DFT results

Na2BiInTe4 (P2/m) by r²SCAN+rVV10 => me* at 20° from a 0.25 m0, me* along b 0.31 m0, me* at 20° from the ab-plane normal 0.39 m0
tetragonal Sr6AgAl (#139) by DFT-r2SCAN => zz component of the Ag electric-field-gradient tensor in its principal axis system 1.22 ×10²¹ V/m², ηQ(Ag) 0.00, zz component of the Al electric-field-gradient tensor in its principal axis system 0.40 ×10²¹ V/m², ηQ(Al) 0.00, unsigned quadrupole coupling constant (QCC) of Al 1.41 MHz, highest NQR transition frequency for Al 0.423 MHz
trigonal LaMg2As2 (#164) by DFT-r2SCAN (remark: metallic, and in good metals electrons carry most of the heat) => electronic thermal conductivity from the Wiedemann–Franz law at 300 K 11 W/(m K), ratio of bulk to shear moduli (K/G) 1.59, longitudinal wave velocity 5.11 km/s, transverse sound velocity 2.99 km/s, vm 3.31 km/s, Debye temp. 341 K, minimum lattice thermal conductivity 0.74 W/(m K)
MnHCO3 (P21/c) by r²SCAN+U+rVV10 => E_form -1.52 eV/atom
rhombohedral Ti3TaS8 (#166) by r²SCAN+rVV10 => R at λ = 450 nm 24 %, R at λ = 550 nm 43 %, R at λ = 633 nm 45 %, R at λ = 650 nm 44 %
monoclinic Ba2Sr3Ca7 (#10) by DFT-r2SCAN => μ0M 0.012 T, spin polarization ratio at the Fermi level 11 %
orthorhombic Tb4SiBr6 (#55) by r²SCAN+rVV10 => ρ × λ (worst axis) 884 ×10⁻¹⁶ Ω m²
trigonal Hf2C (#164) by DFT-r2SCAN => average interband dielectric loss factor ε″ over the 800–2500 nm band 21